[PBE0-D3(BJ)//ωB97X-D3(BJ)] gas-phase ion-pair formation e⁻ + RuCpEt → RuEt⁺ (rearranged) + Cp⁻ + e⁻ (remark: not checked against measurements): reaction threshold energy from thermochemistry at 0 K = 9.03 eV
[RPBE//r2SCAN+rVV10] β-Si3N4(0001) with 6.0 NH2 and 6.0 NH per nm², reaction N-H* + SiMe3Cl → N-SiMe2Cl* + CH4 (first ligand exchange), 1.50 nm² cell (remark: r2SCAN+rVV10 missed its lab check on barriers; a higher saddle may lie on the way): barrier height referenced to the adsorbed state = 2.85 eV, E_TS relative to separated reactants = 3.02 eV, ΔE‡_rev (adsorbed products) = 3.29 eV, energetic span δE, max(E_j − E_i) with state j after state i, desorption included = 3.02 eV
[rev-vdW-DF2] the reaction Ru(PhEt)(chd)* + O* → Ru(cyclo[C(CHCH3)CHCHCHCHCH])(chd)* + OH* on Ru(10-11), PhEt: ethylbenzene, chd: 1,3-cyclohexadiene (remark: this method puts whole depositions too far uphill): energy change of the surface reaction, each species adsorbed on its own = -2.88 eV
[CCSD(T)//ωB97X-D3(BJ)] the gas-phase ion-pair formation e⁻ + CBrI → CBr⁺ + I⁻ + e⁻ (remark: not checked against measurements): reaction threshold energy from thermochemistry at 0 K = 7.68 eV
[r2SCAN ΔSCF on r2SCAN+rVV10 geometries] clean NiSi(010) surface (indexed in Pnma with b as the shortest axis), Cl atom (bonded to Sn) of intact adsorbed SnCl4, coverage 0.89 per nm² (remark: its lab check passed, but had no case like this; the thin slab distorts; the surface is metastable, as it has a lower form; partly dissociated, with a bond stretched by over 18%; at best metastable, as a reacted form is lower; a charge-transfer final state, so the main line may lie higher): BE(Cl 2p3/2) relative to the Fermi edge with single-line experimental calibration = 198.42 eV
[RPBE//r2SCAN+rVV10] α-quartz SiO2(0001) with 9.7 geminal silanols per nm², etch step (*O)2Si(OH)2 + HCl(g) → (*O)SiCl(OH)2 + *OH (HCl breaking the Si-O back bond), 1.44 nm² cell (remark: not checked against measurements): adsorption energy of the reactant in the initial state, negative when bound = 0.07 eV, reaction energy from the separated reactants to the product = 1.41 eV, reaction energy relative to the separated reactants, at the most favorable site found = 0.74 eV
[r2SCAN] amorphous InGaZnO₄ with a low mass density of 4.75 g cm⁻³, O vacancy (charge +1; the missing O was bonded to 2 In and 1 Zn; nearest metals In at 2.1 Å, Zn at 2.5 Å, In at 2.5 Å, Ga at 3.1 Å and Ga at 3.6 Å) (remark: not checked against measurements; a learned potential made the glass; this form is never the stable one in HSE06): overall ESR hyperfine broadening from In, Ga and H nuclei (standard deviation σ) = 529.3 mT, root-mean-square width of the entire electron spin resonance spectrum arising from indium, gallium and hydrogen hyperfine interactions (neglecting the nucleus that broadens it most) = 27.3 mT, participation ratio (PR) of the spin density as a fraction of a roughly 170-atom cell = 0.025
[PBEsol ΔSCF on r2SCAN+rVV10 geometries] bare, unpassivated (110) NiAl, surface Al atom (bonded to 8 Ni and 5 Al, and to N of the adsorbate; 2.0 Å below the adsorbate-free surface's top heavy atom) beside reacted NF3 (split into N (on Al and Ni) and 3 × F (on Al)), coverage 1.08 per nm² (remark: its lab check passed, but had no case like this; other products may be lower): Al 2p3/2 core-level shift with respect to the substrate line = 0.32 eV